First-principles data

Compound	System	Theory	Remark	log10 of the reaction rate per free site (s⁻¹) from the gas at 1 Torr and 25 °C	log10 of the reaction rate per free site (s⁻¹) from the gas at 1 Torr and 250 °C	log10 of the reaction rate per free site (s⁻¹) from the gas at 1 Torr and 600 °C	log10 k_ads→TS (s⁻¹) at 25 °C, adsorbed state as reactant	log10 k_ads→TS (s⁻¹) at 250 °C, adsorbed state as reactant	log10 k_ads→TS (s⁻¹) at 600 °C, adsorbed state as reactant
Si(100)-(2×1):H with one H on each dimer atom	etch step H2O2(g) → H2O (near the surface, with no covalent bond to it) + O (on its neighbour Si and the site's own Si), with the surface's Si-Si (the named bond) parted (the first reaction of H2O2 near the Si-Si back bond of (*Si)2SiF2; once the site has reacted with 1 HF), 1.18 nm² slab cell	transition-state theory on HSE06-D3(BJ)//r2SCAN+rVV10 with a CCSD(T) cluster correction	r2SCAN+rVV10 missed its lab check on barriers; another bond may react more easily	-8.6	-4.0	-1.4	-2.4	3.8	7.1